DFT results

1. HgIBr [Cmc2$_1$]: r²SCAN+rVV10 average atomic basin volume of mercury from Bader analysis 24.9 Å^3, average atomic basin volume of iodine from Bader analysis 43.9 Å^3, average atomic basin volume of bromine from Bader analysis 37.4 Å^3
2. LaIr2SnP [P4/nmm]: r2SCAN average atomic basin volume of lanthanum from Bader analysis 19.5 Å^3, average atomic basin volume of iridium from Bader analysis 20.9 Å^3, average atomic basin volume of tin from Bader analysis 19.2 Å^3, average atomic basin volume of phosphorus from Bader analysis 14.3 Å^3
3. Ac$_2$Ga$_2$S [R$\bar{3}$m]: r²SCAN+rVV10 average atomic basin volume of actinium from Bader analysis 27.1 Å^3, average atomic basin volume of gallium from Bader analysis 24.9 Å^3, average atomic basin volume of sulfur from Bader analysis 30.6 Å^3
4. Pd$_8$AlSn$_2$ [Immm]: r2SCAN average atomic basin volume of palladium from Bader analysis 17.5 Å^3, average atomic basin volume of aluminum from Bader analysis 7.5 Å^3, average atomic basin volume of tin from Bader analysis 15.6 Å^3
5. Ca$_2$MgMoN$_4$ [Pmn2$_1$]: r2SCAN average atomic basin volume of calcium from Bader analysis 13.2 Å^3, average atomic basin volume of magnesium from Bader analysis 5.7 Å^3, average atomic basin volume of molybdenum from Bader analysis 12.1 Å^3, average atomic basin volume of nitrogen from Bader analysis 19.5 Å^3
6. LaNi$_2$PtB [Imma]: r2SCAN average atomic basin volume of lanthanum from Bader analysis 21.2 Å^3, average atomic basin volume of nickel from Bader analysis 13.5 Å^3, average atomic basin volume of platinum from Bader analysis 22.5 Å^3, average atomic basin volume of boron from Bader analysis 7.7 Å^3
7. YMg$_2$Au$_4$Sn [R$\bar{3}$m]: r2SCAN average atomic basin volume of yttrium from Bader analysis 15.1 Å^3, average atomic basin volume of magnesium from Bader analysis 6.3 Å^3, average atomic basin volume of gold from Bader analysis 28.5 Å^3, average atomic basin volume of tin from Bader analysis 21.2 Å^3
8. SrB$_2$O$_4$ [P2$_1$/c]: r2SCAN average atomic basin volume of strontium from Bader analysis 16.3 Å^3, average atomic basin volume of boron from Bader analysis 1.2 Å^3, average atomic basin volume of oxygen from Bader analysis 13.0 Å^3
9. Mg4In5Ga [P4/mmm]: r2SCAN average atomic basin volume of magnesium from Bader analysis 8.2 Å^3, average atomic basin volume of indium from Bader analysis 34.3 Å^3, average atomic basin volume of gallium from Bader analysis 20.9 Å^3
10. In7GaBi4 [C2/m]: r²SCAN+rVV10 average atomic basin volume of indium from Bader analysis 27.3 Å^3, average atomic basin volume of gallium from Bader analysis 26.6 Å^3, average atomic basin volume of bismuth from Bader analysis 35.4 Å^3
11. Ca$_2$BeSi$_2$O$_7$ [P$\bar{4}$2$_1$m]: r2SCAN average atomic basin volume of calcium from Bader analysis 11.9 Å^3, average atomic basin volume of beryllium from Bader analysis 1.4 Å^3, average atomic basin volume of silicon from Bader analysis 2.8 Å^3, average atomic basin volume of oxygen from Bader analysis 15.2 Å^3
12. NaCl-type AmS: r2SCAN average atomic basin volume of americium from Bader analysis 21.9 Å^3, average atomic basin volume of sulfur from Bader analysis 26.6 Å^3
13. SnBiSb$_2$ [R$\bar{3}$m]: r²SCAN+rVV10 average atomic basin volume of tin from Bader analysis 25.8 Å^3, average atomic basin volume of bismuth from Bader analysis 29.9 Å^3, average atomic basin volume of antimony from Bader analysis 32.0 Å^3
14. Ba$_3$CaRuO$_6$ [R$\bar{3}$c]: r2SCAN average atomic basin volume of barium from Bader analysis 23.3 Å^3, average atomic basin volume of calcium from Bader analysis 12.2 Å^3, average atomic basin volume of ruthenium from Bader analysis 10.7 Å^3, average atomic basin volume of oxygen from Bader analysis 14.2 Å^3
15. Ba3HfTi2O9 [P-3m1]: r2SCAN average atomic basin volume of barium from Bader analysis 20.8 Å^3, average atomic basin volume of hafnium from Bader analysis 9.7 Å^3, average atomic basin volume of titanium from Bader analysis 7.0 Å^3, average atomic basin volume of oxygen from Bader analysis 12.6 Å^3
16. Cu$_5$Ga$_6$ [Immm]: r2SCAN average atomic basin volume of copper from Bader analysis 12.9 Å^3, average atomic basin volume of gallium from Bader analysis 15.0 Å^3
17. KSrP [Pnma]: r²SCAN+rVV10 average atomic basin volume of potassium from Bader analysis 23.3 Å^3, average atomic basin volume of strontium from Bader analysis 22.1 Å^3, average atomic basin volume of phosphorus from Bader analysis 48.7 Å^3
18. LaYSi [I4/mmm]: r2SCAN average atomic basin volume of lanthanum from Bader analysis 27.5 Å^3, average atomic basin volume of yttrium from Bader analysis 21.0 Å^3, average atomic basin volume of silicon from Bader analysis 36.5 Å^3
19. TiCl$_3$ [C2/c]: r²SCAN+U+rVV10 average atomic basin volume of titanium from Bader analysis 9.5 Å^3, average atomic basin volume of chlorine from Bader analysis 29.0 Å^3
20. AgAsSeO$_6$ [P312]: r2SCAN average atomic basin volume of silver from Bader analysis 18.8 Å^3, average atomic basin volume of arsenic from Bader analysis 6.0 Å^3, average atomic basin volume of selenium from Bader analysis 6.5 Å^3, average atomic basin volume of oxygen from Bader analysis 12.8 Å^3
21. Zr$_5$O$_2$N [C2/c]: r2SCAN average atomic basin volume of zirconium from Bader analysis 17.4 Å^3, average atomic basin volume of oxygen from Bader analysis 10.5 Å^3, average atomic basin volume of nitrogen from Bader analysis 12.3 Å^3
22. Y$_4$In$_5$Ga$_2$ [P2/m]: r2SCAN average atomic basin volume of yttrium from Bader analysis 17.4 Å^3, average atomic basin volume of indium from Bader analysis 30.9 Å^3, average atomic basin volume of gallium from Bader analysis 24.4 Å^3
23. Ti$_2$Si$_2$AsSe [P4mm]: r2SCAN average atomic basin volume of titanium from Bader analysis 9.8 Å^3, average atomic basin volume of silicon from Bader analysis 16.5 Å^3, average atomic basin volume of arsenic from Bader analysis 21.2 Å^3, average atomic basin volume of selenium from Bader analysis 21.7 Å^3
24. Ba$_2$In$_6$Sn [P$\bar{3}$m1]: r2SCAN average atomic basin volume of barium from Bader analysis 29.5 Å^3, average atomic basin volume of indium from Bader analysis 30.0 Å^3, average atomic basin volume of tin from Bader analysis 32.8 Å^3